DFT results

rhombohedral ordered Mg₀.₂Zn₀.₈S₀.₈Te₀.₂ (space group R3m, #160) was studied in GGA-PBEsol, where its bulk modulus equals 66 GPa. A (010)-oriented surface of monoclinic InAlTe₃ (indium aluminum telluride) (space group Cc, #9) (19.3 Å thick layer) was studied in r2SCAN+D3(BJ)-ATM, where its valence band maximum below the vacuum level equals 5.21 eV. A (110)-oriented surface of monoclinic Nb₈V₂Mo intermetallic (space group C2/m, #12) (8.7 Å thick layer) was studied in r2SCAN+D3(BJ), where its surface formation energy equals 3.05 J m-2. rhombohedral Y₆VO₁₂ (yttrium vanadium oxide) (space group R3̄, #148) was studied in HSE06 hybrid DFT, where its density of states N(E) averaged over approximately EF ± 0.4 eV equals 0.179 states/eV per atom, its spin polarisation near the Fermi level equals -90.15 % and its maximum local spin moment equals 0.171 Bohr magnetons. A (110)-oriented surface of tetragonal Y₅PtZn₄ intermetallic (space group P4/mmm, #123) (5.0 Å thick layer) was studied in DFT-LDA, where its density of states N(E) averaged over approximately EF ± 0.2 eV equals 1.254 states/eV per atom. Within DFT-LDA, the neutral Pu_{Rh} defect in cubic PuRh₃ intermetallic (space group Pm3̄m, #221) (Pu-rich limit, 32-atom supercell) (remark: doubtful: the cells may be in different spin or electronic states, so their differences needn't come from the stated change) is found to have an energy of formation of -7.01 eV. A thin film exposing the (110) face of SnAs (tin arsenide) (thickness ~12 Å, Ge replacing the outermost Sn atoms) was studied in r2SCAN meta-GGA (remark: doubtful), where its density of states N(E) averaged over approximately EF ± 0.2 eV equals 0.349 states/eV per atom. Within SevenNet-l3i5 (machine-learned potential), rhombohedral CsRbScAgF₆ (space group R3, #146) is found to have a Voigt–Reuss–Hill shear modulus of 13.01 GPa, a Hill-averaged Young's modulus of 35.34 GPa, an ω_max(Γ) of the simulation cell of 495.2 1/cm, a Poisson's ratio (Hill) of 0.359, a longitudinal sound velocity vl (polycrystalline) of 3.690 km/s and a vt (polycrystal) of 1.732 km/s. The neutral Cd_{Po} defect in cubic CdPo (cadmium polonide) (space group F4̄3m, #216) (periodic cell with 32 atoms) was studied in r2SCAN meta-GGA, where its average displacement of first-nearest-neighbor atoms away from the defect site equals -0.021 angstrom and its greatest distance moved by any host atom equals 0.021 angstrom. LaAg5 (space group P6/mmm) was studied in r2SCAN meta-GGA, where its density of states N(E) averaged over approximately EF ± 0.4 eV equals 0.592 states/eV per atom. A (112̄0)-oriented surface of trigonal Ta₂VO₆ (tantalum vanadium oxide) (space group P3̄1m, #162) (7.7 Å thick layer) was studied in PBEsol+SOC, where its maximum local spin moment equals 2.100 Bohr magnetons and its maximum magnitude of the site-projected orbital moment equals 0.059 Bohr magnetons. A (001)-oriented surface of tetragonal Ta₂TiO₆ (tantalum titanium oxide) (space group P4₂/mnm, #136) (8.9 Å thick layer) was studied in r2SCAN meta-GGA, where its valence band maximum below the vacuum level equals 4.36 eV.